First-principles data

With PBEsol, we obtain for AlN (shear strain of +4.5% between the [1-100] and [11-20] directions) a m_e* of 0.30 m_0.